r²SCAN run on NbTa3Si2 (Fmm2) finished: formation energy = -0.6 eV per atom
r²SCAN+SOC run on PbGa2Te4 (Cccm) finished: formation energy = -0.4 eV per atom